First-principles data

formula, symmetry, system, method, remark, result
wurtzite aluminium nitride, No. 186, "Na atom occupying an Al lattice site (NaAl), charge -1, spin 1/2, about Cs symmetry, nucleus: N with 4 Al at 1.88 to 1.90 Å, 2.83 Å from the atom with the most spin, mean of 2 alike", HSE06, -, isotropic ¹⁴N hyperfine coupling a 3.62 MHz; axial ¹⁴N hyperfine coupling b (A∥ = a + 2b) 2.71 MHz; quadrupole coupling eQVzz/h of ¹⁴N -0.07 MHz; net spin on the atom (in its Voronoi cell) 0.046 electrons; net s spin on the atom (in its PAW sphere) 0.002 electrons; net p spin on the atom (in its PAW sphere) 0.035 electrons
BN, F-43m, "Si on B's site next to Si on B's site, charge +1, spin 1/2, about C2v symmetry, nucleus: N with 4 B at 1.57 to 1.58 Å, 2.93 Å from the atom with the most spin", r²SCAN on HSE06 geometries, in a test radical the isotropic part was over 25% off the all-electron value, isotropic ¹⁴N hyperfine coupling a 8.76 MHz; axial ¹⁴N hyperfine coupling b (A∥ = a + 2b) 0.83 MHz
β-Si3N4, P63/m, "C on Si's site next to Ge on Si's site, charge +1, spin 1/2, about C1 symmetry, nucleus: N with 3 Si at 1.74 to 1.75 Å, 2.79 Å from the atom with the most spin", DD-PBE0 on HSE06 geometries, -, isotropic ¹⁴N hyperfine coupling a 5.98 MHz; axial ¹⁴N hyperfine coupling b (A∥ = a + 2b) 3.62 MHz; quadrupole coupling eQVzz/h of ¹⁴N -1.93 MHz; net spin on the atom (in its Voronoi cell) 0.061 electrons
hexagonal gallium mononitride, -, "Li–Si defect pair (LiGa–SiGa), charge +1, spin 1, about C1 symmetry, nucleus: N with 3 Ga at 1.94 to 1.95 Å and 1 Li at 2.31 Å, with the most spin, mean of 2 alike", HSE06, -, isotropic ¹⁴N hyperfine coupling a 13.2 MHz; axial ¹⁴N hyperfine coupling b (A∥ = a + 2b) 17.7 MHz; quadrupole coupling eQVzz/h of ¹⁴N 4.31 MHz; field-gradient asymmetry η 0.02; net spin on the atom (in its Voronoi cell) 0.762 electrons; net s spin on the atom (in its PAW sphere) 0.019 electrons
m-zirconium oxide, -, "F–N defect pair (FO–NO), charge -1, spin 1/2, on the O site with 4 Zr at a mean 2.21 Å and the O site with 3 Zr at a mean 2.09 Å, about C1 symmetry, nucleus: N with 4 Zr at 2.11 to 2.22 Å, part of the defect, 4.58 Å from the atom with the most spin", DD-PBE0 on HSE06 geometries, -, isotropic ¹⁴N hyperfine coupling a 0.12 MHz; axial ¹⁴N hyperfine coupling b (A∥ = a + 2b) 0.07 MHz; quadrupole coupling eQVzz/h of ¹⁴N 0.42 MHz; net spin on the atom (in its Voronoi cell) 0.001 electrons